First-principles data

compound  system  functional  remark  IR intensity per cell with the field normal to the surface [km/mol]
β-Si₃N₄(0001) covered with NH₂ (6.0 nm⁻²) and NH (6.0 nm⁻²)  band of the antisymmetric N-H stretch of weakly hydrogen-bonded NH2 bonded to Si (2 modes per cell) at the reacting site after the step Ru(dmbd)(CO)3 → Ru(dmbd)(CO)2* + CO (dmbd = 2,3-dimethylbutadiene), supercell cross-section 1.5 nm²  rev-vdW-DF2  not checked against measurements; the product may have lower forms  0.2
SiO₂(101) (α-cristobalite, 4.9 single silanols/nm²)  band of the scissor of CH2 bonded to two C (mixed with the bend of CH bonded to two C and Ru; 2 modes per cell) at the reacting site after the step Ru(chd)(CO)3 → Ru(chd)(CO)2* + CO (chd = 1,3-cyclohexadiene), supercell cross-section 1.6 nm²  rev-vdW-DF2  not checked against measurements; the product may have lower forms  0.2